## Cs2InCrI2Cl4 in I4/mmm
HSE06 hybrid DFT results
remark: doubtful: the cell and its end members may not have kept one structure
energy of mixing from Cs2InCrCl6 and Cs2InCrI6 in the Fm-3m structure: 21.57 meV/atom